crystal; space group; system; theory; remark; highest zone-center phonon frequency [cm-1]
MgCuO₂; Cmme; +3% strain applied along the [010] axis; r²SCAN; without LO-TO splitting; 539